{"compound": "α-cristobalite SiO2(101) with 4.9 single silanols per nm²", "system": "loss peak (mostly the O-H stretch of hydrogen-bonded OH bonded to Ge) in the infrared difference spectrum (after less before, reacting groups only, field normal to the surface, 20 cm-1 line width) of the step Ge-O-H* + Hf(NMe2)4 → Ge-O-Hf(NMe2)3* + HNMe2 (earlier: GeCl4 binds at O-H and loses Cl as HCl, then H2O replaces the grafted group's Cl with OH, releasing HCl (three times)), 1.6 nm² cell", "method": "r2SCAN+rVV10", "remark": "not checked against measurements; the product may have lower forms", "infrared intensity lost (per cell, as that of one line of the same height) [km/mol]": 71}